DFT results

With DFT (PBEsol), we obtain for the neutral point defect V(Ni) in tetragonal NiFeLi2O4 [No. 119] (32-atom supercell, referenced to the pure elements) (remark: doubtful) an E_form of 0.7 eV.

With DFT (PBEsol), we obtain for the neutral point defect Y(Nb) in orthorhombic NbYB4 [No. 47] (24-atom supercell, referenced to the pure elements) an E_form of 0.9 eV.

With PET-MAD-S 1.6 (machine-learned potential), we obtain for the neutral point defect Mg(i) in tetragonal Mg2CaLi [No. 123] (32-atom supercell, referenced to the pure elements) an E_form of 0.8 eV.

With RPBE, we obtain for the neutral point defect O(i) in monoclinic NbZr3Hf2N6 [No. 10] (24-atom supercell, referenced to the pure elements) (remark: doubtful: it includes the strain energy of another functional's geometry) an E_form of 0.6 eV.

With MACE-MPA-0 (machine-learned potential), we obtain for the neutral point defect S(Al) in triclinic AlGaS3 [No. 2] (30-atom supercell, referenced to the pure elements) an E_form of 4.7 eV.

With DFT-LDA, we obtain for the neutral point defect Vac(Se) (site 3 of 3) in trigonal VMoSSe3 [No. 156] (24-atom supercell, referenced to the pure elements) (remark: doubtful: it includes the strain energy of another functional's geometry) an E_form of 3.2 eV.

With r2SCAN meta-GGA, we obtain for a neutral Si-on-Ge antisite (next to 3 Si and 1 Sn) in SnGe2Si2 [Cm] (30-atom cell, from the pure elements) (remark: doubtful: it includes the strain energy of another functional's geometry) an E_form of 0.1 eV.

Calculations on the neutral point defect V(C) in rhombohedral Sc2CO [No. 166] (28-atom supercell, referenced to the pure elements) with SevenNet-0 (machine-learned potential) yield an E_form of 1.8 eV.

With DFT (PBEsol), we obtain for a neutral Nb-on-Ta antisite in TaNbS2F4 [P4/mmm] (32-atom cell, from the pure elements) an E_form of -0.2 eV.

Calculations on a neutral Cd interstitial in CaCd2As2 [P-3m1] (30-atom cell, from the pure elements) with DFT-LDA (remark: doubtful: it includes the strain energy of another functional's geometry) yield an E_form of 1.6 eV.

Calculations on a neutral Te-on-Ga antisite in a sheet of GaTe (36-atom cell, Te-rich) with PET-MAD-S 1.6 (machine-learned potential) yield an E_form of 1.5 eV.

With PBE+D3(BJ), we obtain for the neutral point defect V(Cd) in trigonal Cd2CaSb2 [No. 164] (30-atom supercell, referenced to the pure elements) (remark: doubtful: it includes the strain energy of another functional's geometry) an E_form of 1.2 eV.

With DFT (PBEsol), we obtain for the neutral point defect O(i) in triclinic SiGe [No. 1] (32-site supercell, μ_Si at the Si-rich limit) (remark: doubtful) an E_form of -2.7 eV.

With DFT (PBE), we obtain for the neutral point defect Cu(i) in triclinic ZnCdTe2 [No. 1] (32-atom supercell, referenced to the pure elements) (remark: doubtful: it includes the strain energy of another functional's geometry) an E_form of 2.4 eV.

With WC, we obtain for the neutral point defect Ga(Al) (site 2 of 2) in orthorhombic Al2GaN3 [No. 36] (48-atom supercell, referenced to the pure elements) (remark: doubtful: it includes the strain energy of another functional's geometry) an E_form of 1.9 eV.

Calculations on the neutral point defect C(i) in trigonal Mo3WN4 [No. 164] (32-atom supercell, referenced to the pure elements) with RPBE (remark: doubtful: it includes the strain energy of another functional's geometry) yield an E_form of 5.3 eV.

With DFT (PBEsol), we obtain for the neutral point defect Vac(Cr) in rhombohedral VCrO3 [No. 161] (40-atom supercell, referenced to the pure elements) an E_form of 1.4 eV.

With MACE-MPA-0 (machine-learned potential), we obtain for the neutral point defect V(Li) (next to 5 Li and 4 N) in rhombohedral Nb2Li16N8O [No. 148] (27-atom supercell, referenced to the pure elements) an E_form of 1.6 eV.

With MACE-MPA-0 (machine-learned potential), we obtain for the neutral point defect S(Se) in rhombohedral Sn4S5Se3 [No. 160] (24-atom supercell, referenced to the pure elements) an E_form of 0.0 eV.

With WC, we obtain for the neutral point defect V(O) in R-phase FeBiO3 (30-atom supercell, referenced to the pure elements) (remark: doubtful: it includes the strain energy of another functional's geometry) an E_form of 3.7 eV.

Calculations on the neutral point defect Al(P) in tetragonal Al2PAs [No. 115] (32-atom supercell, referenced to the pure elements) with PBE+D3(BJ) yield an E_form of 4.2 eV.

With DFT (PBEsol), we obtain for the neutral point defect C(i) in cubic Au [No. 225] (27-atom supercell, referenced to the pure elements) an E_form of 4.4 eV.

Calculations on the neutral point defect B(i) in tetragonal ZrH2 (24-site supercell, μ_H at the H-rich limit) with r2SCAN meta-GGA yield an E_form of 1.8 eV.

With PET-OMat-S (machine-learned potential), we obtain for the neutral point defect As(In) in cubic In4AsN3 [No. 215] (32-atom supercell, referenced to the pure elements) an E_form of 1.0 eV.

Calculations on the neutral point defect V(In) (next to 2 As, 1 P and 1 Sb) in monoclinic In3PAsSb [No. 8] (36-atom supercell, referenced to the pure elements) with r2SCAN meta-GGA (remark: doubtful: it includes the strain energy of another functional's geometry) yield an E_form of 3.4 eV.

Calculations on the neutral point defect Vac(V) in tetragonal NbVO4 [No. 113] (24-atom supercell, referenced to the pure elements) with DFT (PBEsol) yield an E_form of 3.5 eV.

Calculations on the neutral point defect H(i) in cubic C [No. 227] (54-atom supercell, referenced to the pure elements) with PW91 (remark: doubtful: it includes the strain energy of another functional's geometry) yield an E_form of 5.4 eV.

With PET-OMAD-S (machine-learned potential), we obtain for the neutral point defect V(Zn) (site 1 of 3) in hexagonal ZnTe [No. 186] (36-site supercell, μ_Te at the Te-rich limit) an E_form of 1.3 eV.

Calculations on a neutral Sb vacancy (site 1 of 2) in Sb4Se3Te3 [P-1] (30-atom cell, from the pure elements) with r2SCAN+rVV10 (remark: doubtful: it includes the strain energy of another functional's geometry) yield an E_form of 1.2 eV.

With DFT (PBE), we obtain for the neutral point defect V(O) in Al2CoO4 spinel (56-atom supercell, referenced to the pure elements) (remark: doubtful: it includes the strain energy of another functional's geometry) an E_form of 5.7 eV.

Calculations on the neutral point defect V(Sn) (site 2 of 2) in trigonal Sn2Si4C5Ge [No. 156] (36-atom supercell, referenced to the pure elements) with PET-MAD-S 1.6 (machine-learned potential) yield an E_form of 4.7 eV.

With PET-OMAD-S (machine-learned potential), we obtain for the neutral point defect Sn(Se) (site 6 of 7) in monoclinic Ga4SnSe7 [No. 7] (24-atom supercell, referenced to the pure elements) an E_form of 1.9 eV.